First-principles data

CaCo4O8 [R-3m], +2% uniaxial strain along [0001] by PBEsol (remark: doubtful: the average over energy may be far from the value at the Fermi level itself, and can even change the other way) -> spin polarisation of the electronic states near the Fermi level -62.89 %